Computed values

crystal & symmetry & system & functional & remark & specific surface energy [J m⁻²] \\
\hline
TiZnGa(11-20) & No. 187 & slab thickness = 8.4 Å & r²SCAN+SOC & - & 1.55 \\
SrSeO4(001) & No. 88 & slab thickness = 9.1 Å & HSE03 & doubtful: it includes the strain energy of another functional's geometry & 0.38 \\
Pt4Cu5Al & P-1 & (001) surface, 11.5 Å film & r²SCAN+SOC & doubtful: it includes the strain energy of another functional's geometry & 1.93 \\
Li2TiO3(010) & No. 15 & slab thickness = 12.8 Å & PET-OMat-S+D3(BJ) (machine-learned potential) & - & 2.49 \\
PbSn4S5(100) & No. 79 & slab thickness = 4.6 Å & MACE-MPA-0 (machine-learned potential) & - & 0.18 \\
MgScZnIn(110) & No. 216 & slab thickness = 16.8 Å & HISS & doubtful: it includes the strain energy of another functional's geometry & 0.93 \\
YScRuAg(110) & No. 99 & slab thickness = 9.3 Å & r2SCAN meta-GGA & - & 1.37 \\
IrCo5 & P-62m & (10-10) surface, 7.5 Å film & PET-OMat-S (machine-learned potential) & - & 2.49 \\